Computed values

* rhombohedral Mg₂CoZn₃ (space group R3̄m): r2SCAN-L electronic density of states near the Fermi level (within about 0.4 eV) 0.474 states/eV per atom
* trigonal Ti₂Mo₂S₅Se₃ (space group P3m1): DFT (r2SCAN) electronic density of states near the Fermi level (within about 0.4 eV) 0.245 states/eV per atom
* triclinic Ta₂VRu₃Co₃Pt₃ (space group P1̄): DFT (r2SCAN) electronic density of states near the Fermi level (within about 0.4 eV) 0.679 states/eV per atom, max. Γ phonon freq. (computed cell) 261.5 cm^-1, energy of mixing ΔE_mix (reference states: VRuCoPt and TaRuCoPt, both in space group Pmmm) 11.10 meV atom⁻¹
* Sr2NiCuP2 (space group Amm2): DFT-LDA (remark: doubtful) electronic density of states near the Fermi level (within about 0.4 eV) 0.412 states/eV per atom
* orthorhombic Ca₂Co₄B₄ON (space group Cmmm): DFT-LDA electronic density of states near the Fermi level (within about 0.4 eV) 0.543 states/eV per atom
* TiTaSe (space group P4/nmm): rVV10 electronic density of states near the Fermi level (within about 0.4 eV) 0.642 states/eV per atom
* tetragonal Lu₈Si₅C (space group I4̄), fixed Sc₈Si₅C cell: optB88-vdW electronic density of states near the Fermi level (within about 0.4 eV) 0.382 states/eV per atom
* trigonal Zr₃Hf₂NbN₆ (space group P3m1): DFT (PBEsol) electronic density of states near the Fermi level (within about 0.4 eV) 0.338 states/eV per atom, Hill shear modulus 159.6 GPa, E_VRH 402.9 GPa, stiffness matrix element C11 482.8 GPa, stiffness matrix element C12 162.7 GPa, stiffness matrix element C13 204.2 GPa
* tetragonal In₂BiSb (space group P4mm): DFT (r2SCAN) (remark: doubtful: it relaxed to a cell whose proportions differ from the given one's by over 8%) electronic density of states near the Fermi level (within about 0.4 eV) 0.326 states/eV per atom, max. Γ phonon freq. (computed cell) 149.3 cm^-1, energy of mixing ΔE_mix (reference states: InBi and InSb, both in space group P4/nmm) 0.544 meV atom⁻¹
* tetragonal NiCoS₂ (space group P4̄m2), +1% uniaxial strain parallel to [100]: rVV10 electronic density of states near the Fermi level (within about 0.4 eV) 1.011 states/eV per atom, max. Γ phonon freq. (computed cell) 319.6 cm^-1, maximum local spin moment 1.305 Bohr magnetons, E(ε) − E(0) 0.611 meV atom⁻¹, applied uniaxial stress (σ > 0 for tension) 0.942 GPa
* orthorhombic WCr₅ (space group Cmmm): optB88-vdW (remark: doubtful: the run may have ended in a false, metastable or unconverged electronic or spin state) electronic density of states near the Fermi level (within about 0.4 eV) 0.939 states/eV per atom, maximum local spin moment 0.000 Bohr magnetons
* monoclinic Ta₄ZrTi₃Si₄ (space group C2/m): hybrid DFT (HSE06) electronic density of states near the Fermi level (within about 0.4 eV) 0.454 states/eV per atom, max. Γ phonon freq. (computed cell) 436.4 cm^-1, energy of mixing ΔE_mix (reference states: TaTiSi and TaZrSi, both in space group I4/mmm) 11.32 meV atom⁻¹
* FePt (space group Pmma): AM05+SOC electronic density of states near the Fermi level (within about 0.4 eV) 0.898 states/eV per atom, maximum local spin moment 2.829 Bohr magnetons, magnitude of the largest atomic orbital magnetic moment 0.062 Bohr magnetons [experimental value: FePt (chemically ordered): ordered moment = 2.8 μB (for Fe, neutron diffraction)]
* monoclinic La₆Te₄SO (space group C2/m), at a pressure of 8 GPa: hybrid DFT (HSE06) electronic density of states near the Fermi level (within about 0.4 eV) 0.403 states/eV per atom
* tetragonal YLuAgO₂ (space group I4mm): DFT (r2SCAN) electronic density of states near the Fermi level (within about 0.4 eV) 0.173 states/eV per atom, max. Γ phonon freq. (computed cell) 612.4 cm^-1, energy of mixing ΔE_mix (reference states: Y₂AgO₂ and Lu₂AgO₂, both in space group I4/mmm) 2.747 meV atom⁻¹
* L12 scandium trialuminide (space group Pm3̄m): DFT-LDA electronic density of states near the Fermi level (within about 0.4 eV) 0.319 states/eV per atom
* tetragonal Nb₂NiAl₈ (space group P4/mmm): hybrid DFT (HSE06) electronic density of states near the Fermi level (within about 0.4 eV) 0.399 states/eV per atom, Hill shear modulus 74.23 GPa, E_VRH 187.0 GPa, stiffness matrix element C11 223.1 GPa, stiffness matrix element C12 70.46 GPa, stiffness matrix element C13 94.16 GPa
* orthorhombic La₃Y₃In₃Mg₂Al (space group Imm2): TM electronic density of states near the Fermi level (within about 0.4 eV) 0.667 states/eV per atom
* monoclinic Ti₅In (space group P2/m): DFT (PBEsol) electronic density of states near the Fermi level (within about 0.4 eV) 1.312 states/eV per atom
* Pt9Al2Sn (space group P-3m1): AM05 electronic density of states near the Fermi level (within about 0.4 eV) 0.515 states/eV per atom
* rhombohedral RhPtO₂ (space group R3̄m): DFT (PBEsol) electronic density of states near the Fermi level (within about 0.4 eV) 0.221 states/eV per atom, max. Γ phonon freq. (computed cell) 682.5 cm^-1
* monoclinic ordered Ga₀.₆Al₀.₄Bi (space group C2): r2SCAN+D4 electronic density of states near the Fermi level (within about 0.4 eV) 0.048 states/eV per atom
* rhombohedral Ba₂LaPt₃Sn₃ (space group R32): HSEsol electronic density of states near the Fermi level (within about 0.4 eV) 0.521 states/eV per atom, max. Γ phonon freq. (computed cell) 181.7 cm^-1
* In6N3PAs2 (space group P31m), at 8 GPa: DFT (PBEsol) electronic density of states near the Fermi level (within about 0.4 eV) 0.149 states/eV per atom